Simulation summary

Task: estimate the PBEsol ΔSCF on r²SCAN+rVV10 geometries result for a Si atom (bonded to 3 H and Si) of intact adsorbed Si2H6 on clean monoclinic HfO$_{2}$(001) surface (adsorption density 0.95 nm⁻²) (remark: not checked against measurements; the surface is metastable, as it has a lower form; at best metastable, as a reacted form is lower; a bond of the surface opens).
Answer: Si 2p3/2 core-level shift (CLS) from the line of Si with bonds to 3 H and to Si in gas-phase Si$_{2}$H$_{6}$ -0.47 eV

Task: estimate the HSE06 ΔSCF on r²SCAN+rVV10 geometries result for a Si atom (in C3H9Si; bonded to 3 C, and to O of the surface) of reacted SiMe3Cl (split into C3H9Si (on O) and Cl (on Al)) on clean α-Al$_{2}$O$_{3}$(1$\bar{1}$02) (adsorption density 0.82 nm⁻²) (remark: not checked against measurements; other products may be lower).
Answer: Si 2p3/2 XPS chemical shift vs. Si bonded to 3 C and one Cl in gas-phase TMCS -0.51 eV